With r²SCAN, we obtain for MgCu2Ag (No. 99) a density of 7.33 g/cm³, an energy above competing phases of 91 meV/atom, a cohesive energy of 3.11 eV/atom and a states at Fermi level of 0.30 per eV per atom. With r²SCAN, we obtain for Cu5C2S (No. 1) a density of 6.19 g/cm³, an energy above competing phases of 59 meV/atom and a states at Fermi level of 0.14 per eV per atom. Calculations on Z phase (CrTaN) with r²SCAN yield a density of 12.31 g/cm³, an energy above competing phases of 84 meV/atom, a cohesive energy of 6.23 eV/atom and a states at Fermi level of 0.32 per eV per atom. Calculations on Cs2AuBi (No. 63) with r²SCAN yield a density of 6.25 g/cm³, an energy above competing phases of -41 meV/atom and a cohesive energy of 2.31 eV/atom. With r2SCAN+rVV10, we obtain for Hf2CO2 (No. 2) a density of 10.94 g/cm³, an energy above competing phases of 161 meV/atom, a cohesive energy of 7.96 eV/atom and a states at Fermi level of 0.06 per eV per atom. With r2SCAN+rVV10, we obtain for MnIrGe (P-62m) a density of 11.90 g/cm³, an energy above competing phases of 9 meV/atom, a cohesive energy of 5.46 eV/atom and a states at Fermi level of 0.25 per eV per atom. Calculations on Pb3S (No. 57) with r2SCAN+rVV10 yield a density of 9.52 g/cm³, an energy above competing phases of 25 meV/atom, a cohesive energy of 3.41 eV/atom and a states at Fermi level of 0.28 per eV per atom. With r2SCAN+rVV10, we obtain for CaAlC2 (No. 2) a density of 2.89 g/cm³, an energy above competing phases of 61 meV/atom and a states at Fermi level of 0.04 per eV per atom. With r2SCAN+rVV10, we obtain for ZnGaSe2 (No. 121) a density of 4.91 g/cm³, an energy above competing phases of 242 meV/atom, a cohesive energy of 3.04 eV/atom and a states at Fermi level of 0.03 per eV per atom. With r²SCAN, we obtain for InF3 (No. 182) (spin polarization neglected) a density of 5.02 g/cm³ and a cohesive energy of 4.06 eV/atom. Experimentally, InF3 (R-3c) has a cohesive energy of 4.31 eV per atom (heats of formation). Experimentally, InF3 (hexagonal, R-3c) has a density of 4.39 g/cm³ (298 K). Calculations on Ru2VO4F2 (No. 58) with r2SCAN+U yield a density of 5.97 g/cm³, an energy above competing phases of 79 meV/atom and a states at Fermi level of 0.23 per eV per atom. With r2SCAN+rVV10, we obtain for HfO(NO3)2 (No. 60) a density of 4.50 g/cm³, an energy above competing phases of 31 meV/atom and a cohesive energy of 4.92 eV/atom.